First-principles data

Migration of the Pt interstitial in diamond-cubic Ge [Fd-3m, no. 227] (q=0) was studied in r2SCAN, where its 3D migration barrier equals 0.48 eV.
Within r2SCAN with HSE06 band edges, Cd on N's site in CdCN2 [R-3m] (remark: further charges may be stable) is found to have a zero-phonon line for hole capture in charge state 0 of 2.00 eV, a lattice reorganization energy λ (h⁺ capture, initial q = 0) of 0.65 eV, a PL band maximum ħω_max for radiative capture of a VBM hole in charge state 0 of 1.35 eV and an emission FWHM at 300 K for hole capture in charge state 0 of 0.49 eV.